Simulation summary

V<sub>12</sub>Ge<sub>3</sub>P (Pmmm)
functional: r2SCAN meta-GGA
states at the Fermi level: 1.23 per eV per atom

C<sub>8</sub>H<sub>12</sub>Ag<sub>2</sub>FeN<sub>4</sub>O<sub>2</sub>S<sub>2</sub> (P2<sub>1</sub>/c)
functional: r2SCAN+rVV10
electrons per atom (filled shells, Ag 4d): 9.7
band centre from the valence band top (filled shells, Ag 4d): -4.09 eV
electrons per atom (filled shells, Fe 3d): 6.5
band centre from the valence band top (filled shells, Fe 3d): -1.04 eV
electrons per atom (filled shells, C 2p): 3.0
band centre from the valence band top (filled shells, C 2p): -5.61 eV

Gd3AlVS7 (P63)
functional: r2SCAN meta-GGA
largest spin moment within a sphere: 6.98 μB
mean spin splitting in the top 1 eV of filled states: 0.005 eV
mean spin splitting in the bottom 1 eV of empty states: 0.006 eV
best other order less best altermagnet: 0.0 meV per magnetic atom

VCe<sub>2</sub>Tl<sub>3</sub>Se<sub>6</sub> (C2/m)
functional: r2SCAN+rVV10
spin polarisation of current: 100 %

ordered Sn<sub>0.5</sub>Ge<sub>0.5</sub>S (Pmc2<sub>1</sub>)
functional: r2SCAN+rVV10
electron mass within layers: 0.45 m_e
electron density of states mass: 0.68 m_e
effective density of conduction states at 300 K: 1.4e+19 per cm³
distance to the next conduction band: 0.30 eV
hole mass: 0.54 m_e
hole mass within layers: 0.43 m_e

TiPd5Si (P4/mmm)
functional: r2SCAN meta-GGA
formation energy: -0.69 eV per atom

SnInNaS<sub>4</sub> (I-4)
functional: r2SCAN+rVV10
distance to the next valence band: 0.18 eV

NpCoF<sub>6</sub> (C2/m)
functional: HSE06 hybrid DFT
theoretical least direct gap: 3.73 eV